revTPSS gives Sr3Zr2HfO9 (P-3m1) a hole mass (harmonic mean over directions) of 1.239 m_e.